zinc blende Si0.5Ge0.5 in F-43m, Cr at the Si position, an ordered alloy, charge -1, spin 3/2, about C3v symmetry, nucleus: Cr with 4 Ge at 2.45 to 2.46 Å, part of the defect and with the most spin by PBEsol on HSE06 geometries (remark: transition-metal guests' couplings missed their lab check; may be spin-contaminated; the orbital term is left out, and may be large) → Fermi contact hyperfine coupling of ⁵³Cr 8.36 MHz, ⁵³Cr dipolar hyperfine coupling A_dip (A∥ = A_iso + 2A_dip) -0.93 MHz
hexagonal lanthanum(III) oxide, Cr at the La position, charge 0, spin 3/2, about Cs symmetry, nucleus: Cr with 4 O at 1.86 to 1.94 Å, part of the defect and with the most spin by PBEsol on HSE06 geometries (remark: transition-metal guests' couplings missed their lab check; the orbital term is left out, and may be large) → Fermi contact hyperfine coupling of ⁵³Cr 24.5 MHz, ⁵³Cr dipolar hyperfine coupling A_dip (A∥ = A_iso + 2A_dip) 1.04 MHz